Simulation summary

Compound & Space group & System & Functional & Formation energy [eV] \\
\hline
LuFe4Al8 & I4/mmm & neutral Al-site vacancy (14-fold site), 26 atoms per supercell, pure elements as reference & DFT-PBEsol & 2.53 \\